Computed values

ScAg8Zn4 (C2/m), neutral Ag vacancy (12-fold site), 26-atom cell, from the pure elements by SevenNet-0 (machine-learned potential) → E_f 0.6 eV
CoPdRh2Sc4 (R-3m), neutral B interstitial, 32-atom cell, from the pure elements by DFT-HSE06 (remark: doubtful: it includes the strain energy of another functional's geometry) → E_f 1.3 eV
Co7Pd (P-6m2), neutral Co vacancy (site 1 of 3), 24-atom cell, Co-rich by r2SCAN+rVV10 (remark: doubtful: it includes the strain energy of another functional's geometry) → E_f 2.0 eV
ordered Ga0.2Al0.8P0.4Sb0.6 (Imm2), neutral Ga on the Al site (next to 1 P and 3 Sb), 30-atom cell, from the pure elements by DFT-HSE06 (remark: doubtful: it includes the strain energy of another functional's geometry) → E_f 0.2 eV
CdHgS3Zn (Pmm2), neutral H interstitial, 24-atom cell, from the pure elements by r2SCAN+D4 (remark: doubtful: it includes the strain energy of another functional's geometry) → E_f 1.6 eV
KO3Ru (R-3), neutral K vacancy, 70-atom cell, from the pure elements by PET-OMAD-S (machine-learned potential) → E_f 2.3 eV
CHf3N4Zr2 (C2/m), neutral N self-interstitial, 30-atom cell, from the pure elements by DFT-PBEsol → E_f 2.8 eV
Mg3N8Si3Y2 (Pm), neutral H interstitial, 32-atom cell, from the pure elements by r2SCAN+rVV10 (remark: doubtful: it includes the strain energy of another functional's geometry) → E_f 0.7 eV
ordered ZnS0.4Se0.2Te0.4 (Cm), neutral Se self-interstitial, 30-atom cell, from the pure elements by SOGGA (remark: doubtful: it includes the strain energy of another functional's geometry) → E_f 1.3 eV
La3ScSe8Sr3 (R-3m), neutral Sr vacancy, 30-atom cell, from the pure elements by PET-OMAD-S (machine-learned potential) → E_f 2.5 eV
ordered Ga0.5Al0.5P (C2), neutral P on the Ga site (site 1 of 4), 32-atom cell, from the pure elements by DFT-r2SCAN → E_f 3.1 eV
GeSb2Se4 (R3m), neutral Sb vacancy (site 2 of 2), 28-atom cell, from the pure elements by r2SCAN+rVV10 (remark: doubtful: it includes the strain energy of another functional's geometry) → E_f 0.9 eV